Calculated properties

We ran r2SCAN+U on monoclinic AgCoS2O8 in C2/m and found that its V_zz at the Ag nucleus is 11.4 ×10²¹ V/m², its EFG asymmetry parameter η at the Ag site is 0.40, its V_zz at the Co nucleus is 9.74 ×10²¹ V/m², its EFG asymmetry parameter η at the Co site is 0.31, its size of the Co NMR quadrupolar coupling C_Q is 98.9 MHz and its highest NQR transition frequency for Co is 21.0 MHz.
When triclinic Bi2CaB4O10 in P-1 is calculated with r²SCAN, the cell volume per atom is 11.8 Å^3/atom.